Computed values

Q: What does HSE06 give for the Be-vacancy pair (BeB–VN) in BN (F-43m) (charge -1, spin 1/2, about Cs symmetry, nucleus: B with 3 N at 1.54 to 1.62 Å, 2.67 Å from the atom with the most spin, mean of 2 alike) (remark: in a test radical the isotropic part was over 25% off the all-electron value)?
A: The principal ¹¹B hyperfine value (smallest in size) is 60.8 MHz, the principal ¹¹B hyperfine value (middle in size) is 61.8 MHz, the principal ¹¹B hyperfine value (largest in size) is 82.6 MHz and the core-polarization part of the isotropic ¹¹B hyperfine coupling is -6.30 MHz.